First-principles data

We ran LDA on Ca4HfPtO8 (P2/m, No. 10) (remark: doubtful: it includes the strain energy of another functional's geometry) and found that its mixing enthalpy with respect to Pbam Ca2PtO4 and Pbam Ca2HfO4 is 0.505 meV/atom.